Simulation summary

The reaction O-SiMe3* + ZrCp(NMe2)3 → O-Zr(C5H5)(NMe2)2* + SiMe3(NMe2) (inhibitor's displacement; following O-H* + SiMe3(NMe2) → O-SiMe3* + HNMe2; the grafted Si is bonded to one O of the surface) on hydroxylated α-cristobalite SiO2(101) with 4.9 single silanols per nm² (1.63 nm² slab cell) was studied in r²SCAN+rVV10 (remark: not checked against measurements; includes a rearrangement after desorption), where its energy cost of desorbing the gaseous product from the surface equals -0.89 eV.